Calculated properties

formula & symmetry & case & theory & remark & result \\
\hline
ZrMo2SnSe8 & P2/m & - & v2-sregTM & - & average DOS within approximately ±0.4 eV of the Fermi level 0.450 states/eV per atom \\
MgZrNi₂ & P4₂/mmc & - & AM05 & - & average DOS within approximately ±0.4 eV of the Fermi level 0.759 states/eV per atom \\
ZrTiSi₄ & P1̄ & strained +3% in shear between [100] and [010] & vdW-DF3-opt2 & - & average DOS within approximately ±0.4 eV of the Fermi level 0.320 states/eV per atom \\
Y₅ScSb₆ & C2/m & - & DFT (r2SCAN) & - & average DOS within approximately ±0.4 eV of the Fermi level 0.129 states/eV per atom \\
TiNiSi-type TiPtGe & - & -0.75% equibiaxial strain in (001) & DFT-PBEsol & doubtful: the average over energy may be far from the value at the Fermi level itself, and can even change the other way & average DOS within approximately ±0.4 eV of the Fermi level 0.451 states/eV per atom \\
NiCo₂S₄ & Fd3̄m & - & DFT-PBEsol & - & average DOS within approximately ±0.4 eV of the Fermi level 0.529 states/eV per atom \\
Hf₂Zr₂RuRh₃ & Cm & - & AM05 & - & average DOS within approximately ±0.4 eV of the Fermi level 0.497 states/eV per atom \\
Ir5Co7 & P3m1 & - & DFT-PBEsol & not the ground state & average DOS within approximately ±0.4 eV of the Fermi level 1.216 states/eV per atom; degree of spin polarisation around E_F -3.76 %; highest spin moment of any atom 1.716 μB \\
Sc8BiSbTe6 & Fmm2 & +2% uniaxial strain along [010], other dimensions held & DFT (r2SCAN) & - & average DOS within approximately ±0.4 eV of the Fermi level 0.644 states/eV per atom; strain energy E_s 3.759 meV/atom; applied uniaxial stress (σ > 0 for tension) 2.162 GPa \\
Ga₂SbAs & P6̄m2 & with the lattice vectors of Al₂SbAs & BEEF-vdW & - & average DOS within approximately ±0.4 eV of the Fermi level 0.443 states/eV per atom \\
Sc₂CrAu₉ & P4/mmm & - & AM05 & - & average DOS within approximately ±0.4 eV of the Fermi level 0.623 states/eV per atom; degree of spin polarisation around E_F 3.50 %; highest spin moment of any atom 3.892 μB \\
MoMnAs & P-43m & -0.75% uniaxial strain along [110] & DFT-PBEsol & - & average DOS within approximately ±0.4 eV of the Fermi level 0.469 states/eV per atom; strain energy E_s 0.507 meV/atom; applied uniaxial stress (σ > 0 for tension) -1.455 GPa \\
W3MoCu2Co10 & P4/mmm & at 2.5 GPa & DFT (r2SCAN) & - & average DOS within approximately ±0.4 eV of the Fermi level 0.695 states/eV per atom; degree of spin polarisation around E_F -22.06 % \\
SrPtPb & P2₁3 & +3% equibiaxial strain in (001) & rSCAN & - & average DOS within approximately ±0.4 eV of the Fermi level 0.481 states/eV per atom \\
NpPd2Si2 & I4/mmm & - & DFT (LDA) & doubtful: the average over energy may be far from the value at the Fermi level itself, and can even change the other way & average DOS within approximately ±0.4 eV of the Fermi level 1.650 states/eV per atom \\
Zn2SnAs3 & Cm & Cm order & DFT (r2SCAN) & - & average DOS within approximately ±0.4 eV of the Fermi level 0.359 states/eV per atom; ΔE relative to the Cc configuration 8.714 meV/atom \\
V₂Sn₂S₇Se & P3m1 & - & rVV10 & - & average DOS within approximately ±0.4 eV of the Fermi level 0.432 states/eV per atom; degree of spin polarisation around E_F 81.74 %; highest spin moment of any atom 1.159 μB \\
Sc₃Fe₂Ru₆Ni & R3̄m & with the lattice vectors of Sc₃Fe₂Co₆Ni & DFT-PBEsol & - & average DOS within approximately ±0.4 eV of the Fermi level 0.949 states/eV per atom; degree of spin polarisation around E_F -16.35 %; highest spin moment of any atom 1.424 μB \\
MgCdCu₄O₆ & Pmm2 & - & DFT (r2SCAN) & - & average DOS within approximately ±0.4 eV of the Fermi level 0.322 states/eV per atom \\
CuPdAu₇ & P3̄1c & - & TM & - & average DOS within approximately ±0.4 eV of the Fermi level 0.334 states/eV per atom \\
Ba2SrCu3As3 & R32 & R32 order with 67% unlike pairs & r²SCAN+SOC & - & average DOS within approximately ±0.4 eV of the Fermi level 0.226 states/eV per atom \\
Cu₂CdGeS₂Te₂ & Ama2 & +0.8% equibiaxial strain in (100) & DFT-PBEsol & - & average DOS within approximately ±0.4 eV of the Fermi level 0.177 states/eV per atom; strain energy E_s 1.002 meV/atom; mean biaxial stress (tension positive) 0.845 GPa \\
Co₆Mg₃Al₂Si & Immm & at 4.5 GPa & DFT (LDA) & - & average DOS within approximately ±0.4 eV of the Fermi level 0.642 states/eV per atom \\
Hf₄Pt₄Zn₃Cd & P1̄ & -1.2% equibiaxial strain in (010) & DFT-PBEsol & - & average DOS within approximately ±0.4 eV of the Fermi level 0.409 states/eV per atom; strain energy E_s 4.562 meV/atom; mean biaxial stress (tension positive) -3.516 GPa \\